Simulation summary

Calculations on Al-site Pd (Pd_Al) (site 1 of 2) in D022 NbAl₃ (1 out of 27) with HISS yield a DOS near EF (about ±0.4 eV) of 0.256 states/eV per atom. Calculations on Y3Sc3RuBi2 (P31m) with r2SCAN+SOC yield a DOS near EF (about ±0.4 eV) of 0.869 states/eV per atom. Calculations on Au-site Ag (Ag_Au) in Fe₂RhAu (No. 123) (1 out of 8) with vdW-DF2 yield a DOS near EF (about ±0.4 eV) of 0.916 states/eV per atom, a spin polarisation in the vicinity of the Fermi level of -35.63 %, a net spin magnetization integrated over the cell of 51.46 μB and a max. atomic spin moment ms of 2.792 μB. With DFT-PBEsol, we obtain for P substituting for Se in Pd8Zn2Se (P4/mmm) (1 in 4) a DOS near EF (about ±0.4 eV) of 0.669 states/eV per atom. Calculations on MgCu₈In₃ (No. 156) with DFT (r2SCAN) yield a DOS near EF (about ±0.4 eV) of 0.244 states/eV per atom. With hybrid DFT (HSE06), we obtain for Sb-site Sn (Sn_Sb) in Sc₂SbSe (No. 62) (1 out of 8) a DOS near EF (about ±0.4 eV) of 0.372 states/eV per atom. With HISS, we obtain for neutral antisite La on the Ba sublattice (La_Ba) in BaLaTe₂ (No. 160) (calculated in a cell of 28 atoms) a DOS near EF (about ±0.4 eV) of 0.453 states/eV per atom. Calculations on Pt₂AuZn (No. 123) with vdW-DF2 yield a DOS near EF (about ±0.4 eV) of 0.383 states/eV per atom.